{"formula": "CdZn3Se2Te2", "sg": "Cm", "case": "(010) surface, 4.2 Å film", "xc": "HSE06", "theoretical bandgap energy [eV]": 3.41}
{"formula": "CaFe2Al3", "sg": "Cmcm", "case": "neutral aluminum-on-iron antisite, 24-atom cell", "xc": "r²SCAN", "density of electronic states g(E) within roughly 0.4 eV on either side of the Fermi level [states/eV per atom]": 0.493, "near-E_F spin polarization [%]": -23.19, "net spin magnetization integrated over the cell [μ_B]": 13.3, "largest atomic spin magnetic moment [μ_B]": 2.323}
{"formula": "In4Bi3Sb", "sg": "P-43m", "xc": "PBEsol", "volume [Å^3/atom]": 37.1}
{"formula": "Ni2MnGa", "sg": "I4/mmm", "experiment": "Ni2MnGa (Fm-3m): ordered moment = 2.27 μB (for Mn, 230 K, Mn on Mn site)", "xc": "PBEsol", "density of electronic states g(E) within roughly 0.2 eV on either side of the Fermi level [states/eV per atom]": 0.444, "mean magnitude of the group velocity on the Fermi surface [10⁵ m/s]": 4.527, "near-E_F spin polarization [%]": 6.97, "largest atomic spin magnetic moment [μ_B]": 3.165}
{"formula": "MnPt2Ni9", "sg": "P-3m1", "case": "(0001) surface, 18.6 Å film", "xc": "r²SCAN", "magnetization M [Bohr magnetons per atom]": 0.96}
{"formula": "Cr6GaGe", "sg": "Pm-3", "xc": "PBEsol", "density of electronic states g(E) within roughly 0.4 eV on either side of the Fermi level [states/eV per atom]": 0.707}
{"formula": "Cs4IrO4", "sg": "C2/m", "case": "(010) surface, 6.7 Å film", "xc": "r²SCAN", "specific surface energy [J/m2]": 0.38}
{"formula": "Ti2WCu4Al", "sg": "P21/m", "case": "(001) surface, 11.3 Å film", "xc": "rev-vdW-DF2", "density of electronic states g(E) within roughly 0.2 eV on either side of the Fermi level [states/eV per atom]": 0.840}
{"formula": "MgGa", "sg": "P-6m2", "case": "(11-20) surface, 9.5 Å film", "xc": "PBEsol", "remark": "doubtful", "density of electronic states g(E) within roughly 0.2 eV on either side of the Fermi level [states/eV per atom]": 0.420}
{"formula": "SnSi8C", "sg": "Cm", "case": "(010) surface, 3.7 Å film", "xc": "HSE06", "E_vac − E_CBM [eV]": 4.23}
{"formula": "Y6As5Bi", "sg": "C2/m", "case": "(010) surface, 18.6 Å film", "xc": "r2SCAN+SOC", "work function Φ [eV]": 3.66}
{"formula": "LiMnF4", "sg": "P21/c", "case": "(010) surface, 7.0 Å film", "xc": "PBEsol", "specific surface energy [J/m2]": 0.32}